Q: What does LDA (VWN)+SOC give for monoclinic Mo₅Al (P2/m)?
A: The calculated band gap is 0.0 eV.

Q: What does optB88-vdW give for HfSeTe (P3m1) (+1% biaxial strain in the (0001) plane) (remark: without LO-TO splitting)?
A: The highest zone-center phonon is 186 cm⁻¹.

Task: estimate the BEEF-vdW result for tetragonal ordered TiPdNiIn₀.₅Al₀.₅ (P4̄m2).
Answer: density of states within about 0.2 eV of the Fermi level 0.850 states/eV per atom

Q: What does r²SCAN give for PdAuZn (I4mm) (+2.25% biaxial strain in the (001) plane)?
A: The volume is 15 Å³ per atom.

Task: estimate the PET-OMAD-S (machine-learned potential) result for rhombohedral Ta₂GaGe (R3m).
Answer: shear modulus (Hill average) 47.20 GPa, Young's modulus (Hill average) 129.7 GPa, elastic constant C11 240.1 GPa, elastic constant C12 178.1 GPa, elastic constant C13 92.58 GPa and elastic constant C33 330.9 GPa

Task: estimate the CHGNet 0.3.0 (machine-learned potential) result for HfTa2WO10 (P4mm) (+5.4% shear strain between [110] and [001]).
Answer: lowest optical phonon at the zone centre (negative if imaginary) 13.36 cm⁻¹

Task: estimate the HSE06 result for orthorhombic SrZn₂O₃ (Immm).
Answer: lattice constant a 3.332 Å, lattice constant b 4.282 Å, lattice constant c 10.47 Å, density 5.920 g/cm³ and mean distance to the nearest neighbour 2.112 Å

Task: estimate the revTPSS result for rocksalt CrC (+1.6% biaxial strain in the (110) plane, other dimensions held).
Answer: magnetic moment 0.9 μB per atom